DFT results

formula; space group; case; theory; remark; result; lab value
HgGeS; Pmmn, #59; -; r²SCAN+rVV10; -; volume 23.8 Å³/atom; -
MgCuSn; F-43m; (111) surface; r2SCAN meta-GGA; on the Mg side of (111), N next to Mg, H to Cu; "barrier to splitting adsorbed NH3 in r2SCAN 1.16 eV; barrier to splitting gaseous NH3 in r2SCAN 0.16 eV; transition-state energy for splitting NH3 in r2SCAN 0.156 eV"; -
B3 BeTe; -; -; AFQMC on the volume (with the RPA's size correction); -; "volume by AFQMC 22.29 Å³ per atom; correction by AFQMC to the volume -2.0 %; bulk modulus by AFQMC 61 GPa"; bulk modulus 66.8 GPa
CrFeY2O6; P2_1/c, #14; -; r²SCANh; -; "largest atomic moment 3.94 μB; magnetisation 0.00 T; lead of parallel spins over the best other order -99 meV per magnetic atom"; -
Ag3Pd2Sr; P6/mmm, #191; (21-31) slab; r2SCAN meta-GGA; -; surface energy 1.06 J/m2; -
G-phase Ni16Ti6Si7; -; (111) slab, sites: 1; RPA, on RPBE's structures; -; adsorption energy of F in the RPA -2.70 eV; -
GdMgIn; P-62m; (11-21) surface; r2SCAN meta-GGA; -; surface energy 1.02 J/m2; -
B2 CoAl; Pm-3m; (110) surface; the study of adsorption in BEEF-vdW (on RPBE's structures); -; "spread of the adsorption energy of H over BEEF-vdW's ensemble 0.08 eV; spread of the adsorption energy of CO over BEEF-vdW's ensemble 0.14 eV; spread of the adsorption energy of H less that of CO over BEEF-vdW's ensemble 0.09 eV"; -